{"compound": "C2O2F6", "space_group": "C2", "method": "r²SCAN+rVV10", "modulus of rigidity (G) [GPa]": 5, "E-modulus [GPa]": 13}
{"compound": "RaSiO3", "space_group": "P63/mmc", "method": "r²SCAN", "volume [Å^3/atom]": 13.7}
{"compound": "HoOs3IrP12", "space_group": "R-3", "method": "HSE", "remark": "4f levels left out", "theoretical Eg (direct) [eV]": 0.67}
{"compound": "Co7NiSi16", "space_group": "Fm-3m", "method": "r²SCAN with the coupling to phonons", "γ (r2SCAN, with SOC correction if any) [mJ/(mol K²)]": 21.04}
{"compound": "KErO2", "space_group": "R-3m", "method": "r²SCAN", "density [g/cm3]": 6.37, "E_compound − E_competing phases [meV per atom]": -158, "experimental value": "density 6.25 g/cm³ (α-NaFeO2 type, X-ray density)"}
{"compound": "RbPrZnS3", "space_group": "Cmcm", "method": "HSE", "remark": "4f levels left out", "theoretical Eg (direct) [eV]": 3.49}
{"compound": "NiAs2O4", "space_group": "P4_2/mbc", "method": "r²SCAN+U", "volume [Å^3/atom]": 13.8}
{"compound": "CsHf2Zr4As3Te6", "space_group": "C2/m", "method": "GGA-PBEsol", "smallest unscreened plasma frequency for any polarisation direction [eV]": 0.33, "maximum directional plasma frequency ωp,max [eV]": 3.57, "ħω_p,a [eV]": 3.57, "b-axis plasma frequency [eV]": 3.54, "plasma frequency for light polarized along c [eV]": 0.33, "r.m.s. velocity on the Fermi surface [10⁵ m/s]": 4.94}
{"compound": "rubidium monogermanide", "space_group": "P-43n", "system": "(211)-oriented surface", "method": "r²SCAN+rVV10", "remark": "may be polar", "surface energy σ [J/m2]": 0.38}
{"compound": "Ca4YScN4", "space_group": "P3m1", "method": "r²SCAN", "magnetization M [Bohr magnetons per atom]": 0.00}
{"compound": "LiSnB6", "space_group": "Cmce", "method": "r²SCAN+rVV10", "modulus of rigidity (G) [GPa]": 103, "E-modulus [GPa]": 248}
{"compound": "OsTe3", "space_group": "Pnnm", "method": "r²SCAN+rVV10", "modulus of rigidity (G) [GPa]": 36, "E-modulus [GPa]": 93}
{"compound": "Sr8Sb4SeS", "space_group": "I-4", "method": "r²SCAN+rVV10", "density [g/cm3]": 4.65, "E_compound − E_competing phases [meV per atom]": 30, "cohesion energy [eV atom⁻¹]": 3.89}
{"compound": "Mg2SiO4", "space_group": "I-42d", "method": "r²SCAN", "density [g/cm3]": 3.02, "E_compound − E_competing phases [meV per atom]": 59, "cohesion energy [eV atom⁻¹]": 5.80, "experimental value": "Mg2SiO4 (phase not stated): density 3.21 g/cm³ (orthorhombic)"}
{"compound": "LiBO2", "space_group": "I-42d", "system": "temperature: 300", "method": "Boltzmann equation in r²SCAN", "r2SCAN direction-averaged lattice thermal conductivity κL at 300 K [W m⁻¹ K⁻¹]": 35.7, "lattice thermal conductivity along the least conductive direction at 300 K (BTE, r2SCAN) [W m⁻¹ K⁻¹]": 34.66, "ratio of κL in the most conductive direction to that in the least conductive at 300 K (Boltzmann transport, r²SCAN)": 1.09, "average frequency-normalised phonon linewidth at 300 K (Boltzmann transport, r2SCAN) [%]": 0.78, "r2SCAN BTE coherent share of κ_lat at 300 K [%]": 1.34}
{"compound": "Be2NiO3", "space_group": "Cmc2_1", "method": "r²SCAN", "remark": "without scattering by spins", "lattice thermal conductivity along the a axis at 300 K from the Boltzmann transport equation with r2SCAN [W m⁻¹ K⁻¹]": 12.83, "κL along b at 300 K (r2SCAN, phonon BTE) [W m⁻¹ K⁻¹]": 14.65, "c-axis lattice thermal conductivity at 300 K from the Boltzmann transport equation with r2SCAN [W m⁻¹ K⁻¹]": 22.71, "lattice contribution to the thermal conductivity at 300 K (directional average, single isotope per element, r2SCAN + BTE) [W m⁻¹ K⁻¹]": 16.96, "highest principal lattice thermal conductivity (LTC) at 300 K from an r2SCAN phonon BTE calculation [W m⁻¹ K⁻¹]": 22.71}
{"compound": "ThNpO4", "space_group": "P4/mmm", "method": "r²SCAN+U", "highest Γ-point phonon frequency without LO–TO splitting [cm⁻¹]": 601, "strength of the most intense infrared absorption line normalised to the summed strength of all lines [%]": 66, "IIR of the most intense line [km/mol per formula unit]": 3983, "total IR intensity per unit volume [km/mol per Å³]": 71.33, "frequency of the most intense IR-active mode [cm⁻¹]": 286}
{"compound": "Be3CoS4", "space_group": "P-43m", "method": "r²SCAN", "modulus of rigidity (G) [GPa]": 56, "E-modulus [GPa]": 139}
{"compound": "WRuB6", "space_group": "Imm2", "method": "r²SCAN", "density [g/cm3]": 8.58, "E_compound − E_competing phases [meV per atom]": 13, "cohesion energy [eV atom⁻¹]": 6.69, "electronic DOS g(EF) [per eV per atom]": 0.19}
{"compound": "Ta9Ir8AuIn2Sn7", "space_group": "I-4m2", "method": "r²SCAN", "compression modulus [GPa]": 190}
{"compound": "TiSnO3", "space_group": "I4/m", "method": "HSE", "assured hole DOS mass mdh calculated with the HSE06 hybrid functional [m_0]": 0.89}
{"compound": "Ca2Mg2N", "space_group": "R-3m", "method": "vdW-DF3-opt2", "E_form [eV atom⁻¹]": -0.53}
{"compound": "PrPd4Te2", "space_group": "P4_2/mnm", "method": "r²SCAN with the coupling to phonons", "γ (r2SCAN) [mJ/(mol K²)]": 15.57}
{"compound": "two-layer pseudowollastonite (CaSiO3)", "space_group": "C2/c", "system": "(10-1) surface", "method": "r²SCAN", "ionization potential (IP) [eV]": 7.08}